formula, symmetry, case, functional, result
Ta2PdS6, C2/m, "P substituting for S (site 1 of 3), 1 in 18", PBE+D3(BJ), unit cell dimension a 11.46 Å; lattice constant b 3.237 Å; unit-cell parameter c 9.913 Å; average bond length at the dopant site (3 nearest neighbors) 2.523 Å; relative variation of the volume per atom -0.542 %
Sc4GaN5, C2/m, -, GGA-PBE, unit cell dimension a 10.46 Å; lattice constant b 3.167 Å; unit-cell parameter c 7.738 Å; ρ_calc 4.726 g/cm3; mean nearest-neighbor separation 2.220 Å; mean nearest-neighbour (NN) distance of gallium for a coordination number of 6 2.222 Å
Al5P3As2, #119, -, r²SCAN, unit cell dimension a 3.930 Å; unit-cell parameter c 27.78 Å
TiTa2NbC4, #65, -, LDA, unit cell dimension a 6.208 Å; lattice constant b 8.783 Å; unit-cell parameter c 3.104 Å